{"formula": "amorphous InGaZnO4 with a low mass density of 4.75 g cm⁻³", "case": "O atom (bonded to 2 In and 1 Zn; 3.25 Å from the defect) at interstitial H (charge -1; as a hydroxyl; nearest metals Ga at 2.4 Å, Zn at 2.7 Å, In at 2.7 Å, In at 2.9 Å and Ga at 2.9 Å)", "xc": "LAK on r2SCAN geometries", "remark": "such values missed their lab check; a learned potential made the glass; it may ionize in a larger cell; metals trap two of the electrons, and in HSE06 such forms are almost never as stable as charge +1", "¹⁷O quadrupolar coupling constant C_Q [MHz]": 4.49}
{"formula": "clean (110) surface of molybdenum", "case": "bis(ethylcyclopentadienyl)ruthenium adsorbed, lateral cell area 1.12 nm², under 10 Pa of gas", "xc": "transition-state theory on rev-vdW-DF2//r2SCAN+rVV10", "remark": "this method missed its lab check on desorption; the adsorbed molecule has a nearly broken bond", "log10(θ) at adsorption-desorption equilibrium for the intact molecule, 250 °C, reactions ignored": 0.0}